Calculated properties

[DFT-r2SCAN] amorphous ternary oxide containing gallium and zinc in a mole ratio of 1 to 2, Zn atom (bonded to 3 O and 1 H; to 4 O without the defect; 1.75 Å from the defect) at interstitial H (charge -1; as H on metal; nearest metals Zn at 1.6 Å, Zn at 1.8 Å, Ga at 3.2 Å, Ga at 3.4 Å and Zn at 3.5 Å) (remark: not checked against measurements; a learned potential made the glass; usually not the lowest form at this charge; includes a lasting rearrangement of the glass; without the cell's charged background, about 0.2 eV higher per unit of positive charge; with the core hole its sign may differ): Zn 1s binding energy shift without final-state effects, relative to the Zn average in the defect-free film = 0.38 eV, initial-state contribution to the Zn 1s binding energy shift, referenced to the same atom with no defect present = 0.13 eV
[DFT-r2SCAN] amorphous In-Zn oxide (In:Zn = 1:5), Zn atom (bonded to 4 O; 3.18 Å from the defect) at an O vacancy holding one H (charge +1; as H on metal; the missing O was bonded to 2 In and 2 Zn; nearest metals Zn at 2.0 Å, Zn at 2.0 Å, In at 2.2 Å, In at 2.9 Å and Zn at 3.2 Å) (remark: not checked against measurements; a learned potential made the glass; without the cell's charged background, about 0.2 eV higher per unit of positive charge; with the core hole its sign may differ): Zn 1s binding energy shift without final-state effects, relative to the Zn average in the defect-free film = 0.05 eV, initial-state contribution to the Zn 1s binding energy shift, referenced to the same atom with no defect present = 0.07 eV
[DFT-r2SCAN] amorphous ternary oxide containing gallium and zinc in a mole ratio of 1 to 1, Zn atom (bonded to 4 O; 1.91 Å from the defect) at an O vacancy (charge +2; the missing O was bonded to 1 Ga and 2 Zn; nearest metals Zn at 1.9 Å, Ga at 2.4 Å, Zn at 2.4 Å, Ga at 2.7 Å and Zn at 2.8 Å) (remark: not checked against measurements; a learned potential made the glass; without the cell's charged background, about 0.2 eV higher per unit of positive charge; with the core hole its sign may differ): Zn 1s binding energy shift without final-state effects, relative to the Zn average in the defect-free film = 0.36 eV, initial-state contribution to the Zn 1s binding energy shift, referenced to the same atom with no defect present = 0.65 eV